Calculated properties

When one impact of a neutral 50 eV Ar atom on bare Mo(110) (incident along the normal, aimed at a point 0.1 Å from the highest Mo atom, on a line that passes 0.10 Å from Mo at the top and 1.47 Å from Mo 2.1 Å below the top, slab at 0 K, depths below the host's highest atom, negative above it) is calculated with r2SCAN molecular dynamics (remark: one trajectory, not a mean), the substrate kinetic energy E_k at 28.3 fs is 35.03 eV, the substrate kinetic energy E_k at 38.2 fs is 25.54 eV, the substrate kinetic energy E_k at 46.9 fs is 24.97 eV, the substrate kinetic energy E_k at 55.6 fs is 25.07 eV, the substrate kinetic energy E_k at 64.3 fs is 20.27 eV and the substrate kinetic energy E_k at 107.4 fs is 11.20 eV. When one impact of a neutral 25 eV Ar atom on α-cristobalite SiO2(101) with 4.9 Si–H per nm² (incident along the normal, aimed at a point 0.1 Å from the highest Si atom, on a line that passes 0.68 Å from H 1.3 Å above the top and 0.10 Å from Si at the top, slab at 0 K, depths below the host's highest atom, negative above it) is calculated with r2SCAN molecular dynamics (remark: the total energy wasn't well conserved; one trajectory, not a mean), the substrate kinetic energy E_k at 51.2 fs is 11.93 eV, the substrate kinetic energy E_k at 78.4 fs is 7.91 eV, the substrate kinetic energy E_k at 103.8 fs is 8.47 eV, the substrate kinetic energy E_k at 143.9 fs is 12.99 eV and the substrate kinetic energy E_k at 345.1 fs is 7.36 eV. When one impact of a neutral 5 eV H atom on free monolayer of h-BN (incident along the normal, on a line that passes 0.71 Å from B at the top and 0.73 Å from N at the top, slab at 0 K, depths below the host's highest atom, negative above it) is calculated with r2SCAN molecular dynamics (remark: one trajectory, not a mean), the substrate kinetic energy E_k at 0.3 fs is 0.00 eV, the substrate kinetic energy E_k at 2.3 fs is 0.00 eV, the substrate kinetic energy E_k at 4.4 fs is 0.00 eV, the substrate kinetic energy E_k at 6.7 fs is 0.06 eV, the substrate kinetic energy E_k at 8.5 fs is 0.37 eV and the substrate kinetic energy E_k at 11.5 fs is 0.95 eV. When one impact of a neutral 50 eV Ar atom on clean Si(100)-p(2×2) (buckled dimers) + 10.2 Cl/nm² (incident along the normal, aimed at a point 0.1 Å from the middle of the widest gap between the top atoms, on a line that passes 0.29 Å from Cl 1.1 Å below the top and 0.60 Å from Si 3.0 Å below the top, slab at 0 K, depths below the host's highest atom, negative above it) is calculated with r2SCAN molecular dynamics (remark: one trajectory, not a mean), the substrate kinetic energy E_k at 35.3 fs is 42.56 eV, the substrate kinetic energy E_k at 52.4 fs is 31.99 eV, the substrate kinetic energy E_k at 123.2 fs is 19.52 eV, the substrate kinetic energy E_k at 206.6 fs is 11.66 eV, the substrate kinetic energy E_k at 290.3 fs is 10.28 eV and the substrate kinetic energy E_k at 374.3 fs is 8.72 eV. When one impact of a neutral 50 eV Ar atom on single free layer of graphene (incident along the normal, on a line that passes 0.76 Å from C at the top and 0.86 Å from C at the top, slab at 0 K, depths below the host's highest atom, negative above it) is calculated with r2SCAN molecular dynamics (remark: one trajectory, not a mean), the substrate kinetic energy E_k at 195.2 fs is 11.07 eV and the substrate kinetic energy E_k at 236.6 fs is 13.64 eV. When one impact of a neutral 50 eV Ar atom on F-bearing amorphous Al2O3, rearranged (incident along the normal, aimed at a point 0.1 Å from the highest Al atom, on a line that passes 0.84 Å from F 1.3 Å above the top and 0.10 Å from Al at the top, slab at 0 K, depths below the host's highest atom, negative above it) is calculated with r2SCAN molecular dynamics (remark: one trajectory, not a mean; a learned potential made the glass), the substrate kinetic energy E_k at 0.8 fs is 0.00 eV, the substrate kinetic energy E_k at 5 fs is 0.00 eV, the substrate kinetic energy E_k at 9.2 fs is 0.03 eV, the substrate kinetic energy E_k at 13.4 fs is 1.42 eV, the substrate kinetic energy E_k at 19 fs is 14.98 eV and the substrate kinetic energy E_k at 25.6 fs is 25.12 eV. When one impact of a neutral 15 eV Ar atom on Cl-covered Si0.5Ge0.5(100)(2×1) (two Cl per dimer, one on each atom) (incident along the normal, aimed at a point 0.1 Å from the middle of the widest gap between the top atoms, on a line that passes 1.85 Å from Ge 1.2 Å below the top and 0.23 Å from Ge 2.5 Å below the top, slab at 0 K, depths below the host's highest atom, negative above it) is calculated with r2SCAN molecular dynamics (remark: one trajectory, not a mean), the substrate kinetic energy E_k at 1.3 fs is 0.00 eV, the substrate kinetic energy E_k at 8.9 fs is 0.00 eV, the substrate kinetic energy E_k at 16.6 fs is 0.00 eV, the substrate kinetic energy E_k at 24.3 fs is 0.03 eV, the substrate kinetic energy E_k at 32.2 fs is 0.12 eV and the substrate kinetic energy E_k at 40.2 fs is 0.25 eV. We ran r2SCAN molecular dynamics on one impact of a neutral 25 eV Ar atom on initially bare W(110), after adding 14.2 F per nm² (incident along the normal, aimed at a point 0.1 Å from the highest atom, which is F, on a line that passes 0.08 Å from F 1.6 Å above the top and 1.37 Å from W at the top, slab at 0 K, depths below the host's highest atom, negative above it) (remark: one trajectory, not a mean) and found that its substrate kinetic energy E_k at 1.2 fs is 0.00 eV, its substrate kinetic energy E_k at 7.1 fs is 0.00 eV, its substrate kinetic energy E_k at 13 fs is 0.08 eV, its substrate kinetic energy E_k at 20.5 fs is 4.60 eV, its substrate kinetic energy E_k at 21.8 fs is 6.69 eV and its substrate kinetic energy E_k at 48.7 fs is 18.62 eV. When one impact of a neutral 25 eV Ar atom on bare Cu(111) (incident along the normal, on a line that passes 0.71 Å from Cu at the top and 1.90 Å from Cu at the top, slab at 0 K, depths below the host's highest atom, negative above it) is calculated with r2SCAN molecular dynamics (remark: one trajectory, not a mean), the substrate kinetic energy E_k at 541.6 fs is 4.37 eV. We ran r2SCAN molecular dynamics on one impact of a neutral 5 eV H atom on bare amorphous InGaZnO4 (incident along the normal, aimed at a point 0.1 Å from the highest In atom, on a line that passes 1.69 Å from O at the top and 0.10 Å from In 1.2 Å below the top, slab at 0 K, depths below the host's highest atom, negative above it) (remark: one trajectory, not a mean; a learned potential made the glass) and found that its substrate kinetic energy E_k at 0.3 fs is 0.00 eV, its substrate kinetic energy E_k at 2.3 fs is 0.00 eV, its substrate kinetic energy E_k at 4.3 fs is 0.00 eV, its substrate kinetic energy E_k at 6.4 fs is 0.00 eV, its substrate kinetic energy E_k at 8.6 fs is 0.06 eV and its substrate kinetic energy E_k at 10.2 fs is 0.19 eV. When one impact of a neutral 25 eV Cl atom on monolayer of MoS2 (incident along the normal, on a line that passes 1.44 Å from S at the top and 1.89 Å from S at the top, slab at 0 K, depths below the host's highest atom, negative above it) is calculated with r2SCAN molecular dynamics (remark: the total energy wasn't well conserved; one trajectory, not a mean), the substrate kinetic energy E_k at 0.8 fs is 0.00 eV, the substrate kinetic energy E_k at 6.1 fs is 0.00 eV, the substrate kinetic energy E_k at 11.5 fs is 0.00 eV, the substrate kinetic energy E_k at 16.9 fs is 0.02 eV, the substrate kinetic energy E_k at 22.6 fs is 0.25 eV and the substrate kinetic energy E_k at 25.5 fs is 1.05 eV. We ran r2SCAN molecular dynamics on one impact of a neutral 25 eV Xe atom on bare monoclinic HfO2(-111) slab (incident along the normal, aimed at a point 0.1 Å from the highest Hf atom, on a line that passes 1.69 Å from O at the top and 0.10 Å from Hf 0.9 Å below the top, slab at 0 K, depths below the host's highest atom, negative above it) (remark: the total energy wasn't well conserved; one trajectory, not a mean) and found that its substrate kinetic energy E_k at 73.1 fs is 16.46 eV, its substrate kinetic energy E_k at 107.8 fs is 10.80 eV, its substrate kinetic energy E_k at 140.1 fs is 6.74 eV, its substrate kinetic energy E_k at 171.7 fs is 6.04 eV, its substrate kinetic energy E_k at 213.7 fs is 7.35 eV and its substrate kinetic energy E_k at 465.7 fs is 7.38 eV. We ran r2SCAN molecular dynamics on one impact of a neutral 25 eV Kr atom on clean Ru(0001) (incident along the normal, on a line that passes 0.77 Å from Ru at the top and 1.30 Å from Ru 2.0 Å below the top, slab at 0 K, depths below the host's highest atom, negative above it) (remark: one trajectory, not a mean) and found that its substrate kinetic energy E_k at 53.8 fs is 11.28 eV, its substrate kinetic energy E_k at 78 fs is 11.52 eV, its substrate kinetic energy E_k at 97.4 fs is 7.73 eV, its substrate kinetic energy E_k at 117.1 fs is 5.69 eV, its substrate kinetic energy E_k at 155.4 fs is 5.60 eV and its substrate kinetic energy E_k at 174.5 fs is 5.97 eV. We ran r2SCAN molecular dynamics on one impact of a neutral 50 eV Ar atom on initially bare TiN(100), after adding 8.4 Cl per nm² (incident along the normal, aimed at a point 0.1 Å from the highest atom, which is Cl, on a line that passes 0.10 Å from Cl 2.2 Å above the top and 0.10 Å from Ti at the top, slab at 0 K, depths below the host's highest atom, negative above it) (remark: one trajectory, not a mean) and found that its substrate kinetic energy E_k at 45.4 fs is 21.78 eV, its substrate kinetic energy E_k at 70 fs is 15.98 eV, its substrate kinetic energy E_k at 94.6 fs is 12.53 eV, its substrate kinetic energy E_k at 119.5 fs is 13.34 eV, its substrate kinetic energy E_k at 164 fs is 12.60 eV and its substrate kinetic energy E_k at 186.5 fs is 11.28 eV. We ran r2SCAN molecular dynamics on one impact of a neutral 25 eV Ar atom on clean MgO(100) surface (incident along the normal, on a line that passes 1.09 Å from O at the top and 1.11 Å from Mg at the top, slab at 0 K, depths below the host's highest atom, negative above it) (remark: the total energy wasn't well conserved; one trajectory, not a mean) and found that its substrate kinetic energy E_k at 1.2 fs is 0.00 eV, its substrate kinetic energy E_k at 7.1 fs is 0.00 eV, its substrate kinetic energy E_k at 13 fs is 0.00 eV, its substrate kinetic energy E_k at 19 fs is 0.04 eV, its substrate kinetic energy E_k at 25.5 fs is 1.34 eV and its substrate kinetic energy E_k at 28.7 fs is 4.33 eV.